{"formula": "an O vacancy in amorphous InGaZnO4", "xc": "HISS", "remark": "a learned potential made the glass; not checked against measurements", "std. dev. over sites of the lowest single-hop barrier for the vacancy to move, charge +2 [eV]": 0.33}
{"formula": "V_O in a-In-Ga-Zn-O (In:Ga:Zn = 1:3:2)", "xc": "DD-PBE0", "remark": "a learned potential made the glass; not checked against measurements; in r2SCAN it would probably ionise first at most sites; a larger cell would probably lower r2SCAN's barrier at some sites", "std. dev. over sites of the lowest single-hop barrier for the vacancy to move, charge 0 [eV]": 0.45}
{"formula": "substitutional hydrogen on an oxygen site, H_O, in amorphous indium gallium zinc oxide (In:Ga:Zn = 2:1:1)", "xc": "HISS", "remark": "a learned potential made the glass; not checked against measurements", "std. dev. over sites of the lowest single-hop barrier, H from metal to hydroxyl, charge +1 [eV]": 0.35, "standard deviation of the minimum single-jump activation energy across sites (H hopping among metals, charge +1) [eV]": 0.62}
{"formula": "hydrogen interstitial (H_i) in a-In-Ga-Zn-O with In:Ga:Zn = 1:4:1", "xc": "HSE06 (relaxed in HSE06)", "remark": "a learned potential made the glass; not checked against measurements; in r2SCAN it would probably ionise first at some sites", "standard deviation of the minimum single-jump activation energy across sites (H hopping among metals, charge -1) [eV]": 0.39}
{"formula": "O vacancy in amorphous In–Zn–O with a cation ratio In:Zn of 2:1", "xc": "HISS", "remark": "a learned potential made the glass; not checked against measurements", "std. dev. over sites of the lowest single-hop barrier for the vacancy to move, charge +2 [eV]": 0.36}
{"formula": "H_i defect in amorphous In-Zn oxide, cation ratio In:Zn = 1:1", "xc": "DD-PBE0", "remark": "a learned potential made the glass; not checked against measurements", "inter-site standard deviation of the lowest single-step proton migration barrier between O atoms, charge +1 [eV]": 0.29}
{"formula": "an O vacancy in amorphous In-Ga oxide (In:Ga = 1:2)", "xc": "DD-PBE0", "remark": "a learned potential made the glass; not checked against measurements", "std. dev. over sites of the lowest single-hop barrier for the vacancy to move, charge +2 [eV]": 0.49}
{"formula": "O vacancy binding two H atoms in amorphous In-Zn-O (In:Zn = 1:5)", "xc": "DFT (r2SCAN)", "remark": "a learned potential made the glass; not checked against measurements; in r2SCAN it would probably ionise first at some sites", "standard deviation of the minimum single-jump activation energy across sites (H hopping among metals, charge 0) [eV]": 0.19}
{"formula": "an O vacancy in amorphous In-Ga oxide (In:Ga = 1:5)", "xc": "hybrid DFT (HSE06)", "remark": "a learned potential made the glass; not checked against measurements", "std. dev. over sites of the lowest single-hop barrier for the vacancy to move, charge +2 [eV]": 0.43}
{"formula": "an O vacancy holding two H in amorphous In-Ga oxide (In:Ga = 2:1)", "xc": "DD-PBE0", "remark": "a learned potential made the glass; not checked against measurements; only 4 of 8 sites gave a value; in r2SCAN it would probably ionise first at some sites", "standard deviation over sites of the lowest single-jump migration barrier (two metal–H to one metal–H plus OH, charge 0) [eV]": 0.33}
{"formula": "H_i defect in amorphous Ga-Zn oxide, cation ratio Ga:Zn = 1:1", "xc": "HSE06 (relaxed in HSE06)", "remark": "a learned potential made the glass; not checked against measurements; in r2SCAN it would probably ionise first at some sites", "standard deviation of the minimum single-jump activation energy across sites (H hopping among metals, charge -1) [eV]": 0.43}
{"formula": "two H trapped at one O vacancy in amorphous In–Ga–Zn–O with an In:Ga:Zn cation ratio of 10:1:1", "xc": "DD-PBE0", "remark": "a learned potential made the glass; not checked against measurements; a larger cell would probably lower r2SCAN's barrier at most sites", "site-to-site SD of min. single-hop barrier (2 metal-bound H → H2, charge 0) [eV]": 0.35}
{"formula": "an O vacancy holding two H in amorphous In-Ga-Zn oxide (In:Ga:Zn = 2:3:1)", "xc": "HISS", "remark": "a learned potential made the glass; not checked against measurements; in r2SCAN it would probably ionise first at some sites; a larger cell would probably lower r2SCAN's barrier at some sites", "site-to-site SD of min. single-hop barrier (2 metal-bound H → H2, charge 0) [eV]": 0.26}
{"formula": "hydrogen interstitial in a-In2O3", "xc": "hybrid DFT (HSE06)", "remark": "a learned potential made the glass; not checked against measurements", "inter-site standard deviation of the lowest single-step proton migration barrier between O atoms, charge +1 [eV]": 0.20}
{"formula": "interstitial H in amorphous In-Ga-Zn oxide (In:Ga:Zn = 3:1:1)", "xc": "DD-PBE0", "remark": "a learned potential made the glass; not checked against measurements", "inter-site standard deviation of the lowest single-step proton migration barrier between O atoms, charge +1 [eV]": 0.23}
{"formula": "substitutional hydrogen on an oxygen site, H_O, in amorphous indium tin zinc oxide (In:Sn:Zn = 3:1:2)", "xc": "DFT (r2SCAN)", "remark": "a learned potential made the glass; not checked against measurements; in r2SCAN it would probably ionise first at some sites", "std. dev. over sites of the lowest single-hop barrier, H from metal to hydroxyl, charge +1 [eV]": 0.55, "standard deviation of the minimum single-jump activation energy across sites (H hopping among metals, charge +1) [eV]": 0.73}